DFT results

r2SCAN meta-GGA predicts that ScPdAuGa [#216] has a N(EF) of 0.46 per eV per atom.
r2SCAN meta-GGA gives HfCo3P2 [#12] a N(EF) of 0.33 per eV per atom.
r2SCAN meta-GGA predicts that Zr5Fe2Pd [#140] has a N(EF) of 0.93 per eV per atom.
r2SCAN meta-GGA predicts that BaCu3Ga2 [#12] has a N(EF) of 0.49 per eV per atom.
r2SCAN meta-GGA gives Pt2Cu3Zn4 [#12] a N(EF) of 0.25 per eV per atom.
r2SCAN meta-GGA predicts that Fe2RhPt8 [#12] has a N(EF) of 0.87 per eV per atom.
r2SCAN meta-GGA gives Ti3Pd2Zn [P4mm] a N(EF) of 0.66 per eV per atom.
r2SCAN meta-GGA predicts that TaCoPd2 [#38] has a N(EF) of 0.51 per eV per atom.
r2SCAN meta-GGA gives ordered Cu2Te2.5Se0.5 [#59] a N(EF) of 0.58 per eV per atom.
r2SCAN meta-GGA predicts that CoNi2Ir8 [C2/m] has a N(EF) of 0.94 per eV per atom.
r2SCAN meta-GGA predicts that TiAgAl [#63] has a N(EF) of 0.39 per eV per atom.
r2SCAN meta-GGA gives CuAg5 [#123] a N(EF) of 0.26 per eV per atom.